1. cyclo[CH(SiCl2)CHCHCHCH] adsorbed on Si-terminated NbSi2(10-12): rev-vdW-DF2 shortest bond from adsorbate Si to surface Nb 2.63 Å, shortest bond from adsorbate Si to surface Si 2.92 Å, shortest bond from adsorbate Cl to surface Nb 2.77 Å, shortest bond from adsorbate C to surface Si 1.94 Å, shortest bond from adsorbate C to surface Nb 2.73 Å, longest Cl-Si bond length within the adsorbate 2.27 Å